First-principles data

Hf₂TaW₆ (C2/m) was studied in r²SCAN, where its average of the 14 shortest interatomic distances from the Hf site equals 2.998 Å. GeRh₇ (Pmm2) was studied in AM05, where its near-Fermi-level density of states (DOS, window half-width ≈ 0.2 eV) equals 1.265 states/eV per atom. Within OFR2, BCFeHf (P4/nmm) (remark: not the ground state) is found to have a near-Fermi-level density of states (DOS, window half-width ≈ 0.2 eV) of 0.269 states/eV per atom, an electron spin polarization in an energy window around EF of -34.37 % and a largest on-site spin moment of 1.450 Bohr magnetons. Within BLYP+D3(BJ), CsAuC2 (P42/mmc) is found to have a formation energy per atom of 0.1 eV/atom. ordered Si₀.₅Sn₀.₅ (P6₃mc) was studied in GW (G₀W₀@PBE), where its computed energy gap equals 0.6 eV. BaC₄Co₄Sr (I422) was studied in PBEsol, where its volume equals 16 Å³/atom. Within r²SCAN, AlAs₂In₃Sb₂ (P4̄m2) (uniaxial strain ε = +3.6% along [100]) is found to have a strain energy of 8.436 meV/atom and a uniaxial tensile stress (negative in compression) of 2.476 GPa. Ba₂CdO₃ (I4/mmm) was studied in PBEsol, where its directionally averaged hole effective mass (harmonic mean) equals 0.967 m_0, its modulus of rigidity (Hill average) equals 29.82 GPa, its Young's modulus (Voigt–Reuss–Hill average) equals 77.53 GPa, its c11 equals 109.2 GPa and its c12 equals 49.79 GPa.